Calculated properties

crystal  space group  system  functional  remark  result
monoclinic SrScAgTe₃  C2/m  -  DFT-r2SCAN  -  B_0 44 GPa
hexagonal Ca₃Au₂AgAl₃  P6̄2m  -  DFT-r2SCAN  -  calculated band gap E_g 0.0 eV
trigonal HgB₂C₈N₈  P3̄m1  pressurized to 1 GPa  DFT (LDA)  doubtful  hole effective mass m_h* harmonically averaged over directions 5.178 m_e
tetragonal AgNi₂VS₄  P4̄2m  (001) biaxial strain, ε = -1%  v2-sregTM  doubtful: the average over energy may be far from the value at the Fermi level itself, and can even change the other way  average DOS within approximately ±0.2 eV of the Fermi level 0.610 states/eV per atom
tetragonal Ru₈Ag  I4/mmm  -  DFT-PBEsol  -  volume per atom 14 Å3/atom
orthorhombic AuAsF₄  Pmn2₁  -  DFT-PBEsol  -  density 6.247 g/cm³; mean nearest-neighbour distance 1.960 Å; length of lattice vector a 3.066 Å; b-axis length 7.880 Å; cell length c 7.655 Å; ⟨d_NN⟩ (Au site, 9-fold coordination) 2.899 Å
orthorhombic K₂AgAuCl₅F  Fmm2  -  PET-MAD-S 1.6+D3(BJ) (machine-learned potential)  -  formation energy per atom -1.4 eV/atom
monoclinic NbSn₂Se₂S₄  C2/m  (001) biaxial strain, ε = -1.5%  r²SCAN+D3(BJ)  -  volume per atom 23 Å3/atom